DFT results

amorphous In-Zn oxide (In:Zn = 2:1), In atom (bonded to 6 O; to 5 O without the defect; 2.10 Å from the defect) at an O vacancy (charge +2; the missing O was bonded to 3 In and 1 Zn; nearest metals Zn at 1.9 Å, In at 2.1 Å, In at 2.4 Å, In at 2.9 Å and In at 3.3 Å)
functional: r²SCAN
remark: such values missed their lab check, which had only other elements; a learned potential made the glass; includes a lasting rearrangement of the glass
¹¹⁵In nuclear quadrupole coupling constant (C_Q): -58 MHz
asymmetry parameter of the nuclear quadrupole interaction: 0.51

clean TiN (100) facet, RuO4 adsorbed on a full inhibitor layer of benzotriazole (bound by benzotriazole → C6H4N3* + ½ H2; 5.0 per nm²), less one molecule per cell,, 1.78 nm² cell, gas at 10 Pa
functional: transition-state theory on optB88-vdW//r²SCAN+rVV10
remark: not checked against measurements; it binds more strongly between the inhibitors; the adsorbed precursor is ionized, so this holds only at about one per cell; with estimated vibrations
log10(equilibrium coverage) of the molecularly adsorbed species at 250 °C, as a fraction of sites and with reactions neglected: -5.4

elementary step HN(CH3)2* + * → N(CH3)2* + H* on Mo(321)
functional: optB88-vdW//rev-vdW-DF2
remark: not checked against measurements
ΔrE for separately adsorbed species: -1.21 eV

AlN(10-10) with Al-NH2 and N-H surface groups, one on each top Al and N atom, reaction N-AlMeCl* + NH3 → N-AlCl(NH2)* + CH4 (co-reactant's ligand exchange; following N-H* + AlMe2Cl → N-AlMeCl* + CH4; the grafted Al is bonded to one N and one NH2 of the surface), 0.93 nm² cell
functional: r²SCAN+rVV10
remark: not checked against measurements
adsorption energy of the reactant before it reacts (negative values mean binding): -0.45 eV
energy change on going from the separated reactants to the separated products: -1.08 eV
best-site reaction energy including product desorption, from separated reactants to separated products (best of the sites found): -1.14 eV
energy of reaction from isolated reactants to adsorbed products, before any product desorbs: -1.31 eV
energy cost of desorbing the gaseous product from the surface: 0.23 eV

gas-phase reaction [GaCl2(OiPr)]2 → 2 GaCl2(OiPr)
functional: a collision-limit estimate on PBE0-D3(BJ)
remark: not checked against measurements
maximum possible log10 k∞ at 200 °C, k∞ in s⁻¹: -4.3
maximum possible log10 k∞ at 300 °C, k∞ in s⁻¹: 0.2
maximum possible log10 k∞ at 400 °C, k∞ in s⁻¹: 3.3

anosovite-type N5Ta3, substitutional Zr on the Ta site (Zr_Ta), on the 4c site with 6 N neighbours at a mean 2.08 Å, with the pure elements as reservoirs
functional: rev-vdW-DF2 with HSE06 band edges
remark: not checked against measurements
midgap formation energy: -0.49 eV
defect charge state q (EF at midgap): -1 e

gas-phase dissociation AlMeBr → AlMe + Br
functional: CCSD(T)//ωB97X-D3(BJ)
remark: not checked against measurements
BDE at 0 K: 2.86 eV

α-cristobalite SiO2(101) slab with single (Q3) silanols at a coverage of 4.9 nm⁻², Sb atom (in C6H19N3Sb; bonded to 3 N, and to O of the surface) of reacted Sb(NMe2)3 (turned into C6H19N3Sb (with H from the slab, on O)), coverage 0.61 per nm²
functional: PBEsol ΔSCF on r²SCAN+rVV10 geometries
remark: its lab check passed, but had no case like this; its calibration, in a metal, may not carry over; other products may be lower; less sure, as electrons probably drifted into a level that the hole pulls down
Sb 3d5/2 core ionization energy (relative to the vacuum level of the surface with no adsorbate, calibrated using one experimental peak): 535.18 eV